Calculated properties

crystal  symmetry  method  result
tetragonal In₄AuTi₅  No. 123  DFT-r2SCAN  average volume per atom 18.6 Å3/atom
monoclinic Cu₂CeLi₂S₄  No. 12  DFT-HSE06  computed band gap Eg 1.40 eV